With r2SCAN on r2SCAN+rVV10 geometries, we obtain for intact adsorbed MgCp2 on bare Co(0001) (coverage 1.19 per nm²) (remark: partly dissociated, with a bond stretched by over 18%; at best metastable, as a reacted form is lower) a work function of the adsorbate-covered surface of 3.59 eV.
With r2SCAN on r2SCAN+rVV10 geometries, we obtain for intact adsorbed AlH3(NEtMe2) on bare (111)-oriented copper surface (adsorbed at an areal density of 1.14/nm²) (remark: at best metastable, as a reacted form is lower) a work function of the adsorbate-covered surface of 2.97 eV.
With r2SCAN on r2SCAN+rVV10 geometries, we obtain for intact adsorbed HNEtMe on adsorbate-free CoSi2(111) cut to expose an intact Si-Co-Si sandwich layer (adsorbed at an areal density of 0.91/nm²) a work function of the adsorbate-covered surface of 3.94 eV.
Calculations on the adsorbed product of the step Si2H6 → SiH3* + SiH3* on bare (110)-oriented tantalum surface (adsorbed at an areal density of 0.81/nm²) with r2SCAN on r2SCAN+rVV10 geometries (remark: the product may have lower forms) yield a work function of the adsorbate-covered surface of 4.71 eV.
Calculations on the adsorbed product of the step SiH3* → SiH2* + H* (earlier: SiH4 dissociates at its bond to H) on bare (111)-oriented iridium surface (adsorbed at an areal density of 0.98/nm²) with r2SCAN on r2SCAN+rVV10 geometries (remark: one H had left the Si atom beforehand, which the equation doesn't show; the product may have lower forms) yield a work function of the adsorbate-covered surface of 5.05 eV.
With r2SCAN on r2SCAN+rVV10 geometries, we obtain for the adsorbed product of the step N-H* + SiH(NMe2)3 → N-SiH(NMe2)2* + HNMe2 on TiN(111), with a full layer of NH in the places of the next N (coverage 1.08 per nm²) (remark: an idealized termination; the product may have lower forms) a work function of the adsorbate-covered surface of 2.67 eV.